Na₂MnSO₄F₂ in P-1, #2, element: Na by r2SCAN → energy relative to competing phases after complete removal of sodium 20 meV/atom